First-principles data

* InGaZnO4 in the amorphous state, Ga atom (bonded to 4 O; 3.65 Å from the defect) at an O vacancy (charge +2; the missing O was bonded to 2 In and 1 Zn; nearest metals Zn at 2.0 Å, In at 2.1 Å, In at 2.3 Å, Zn at 2.7 Å and Zn at 3.1 Å): r²SCAN (remark: not checked against measurements; a learned potential made the glass; without the cell's charged background, about 0.2 eV higher per unit of positive charge; with the core hole its sign may differ) initial-state gallium 1s core-electron binding energy minus its mean value in the film without defects 0.25 eV, initial-state ΔBE(Ga 1s) vs. the same atom without the defect 0.10 eV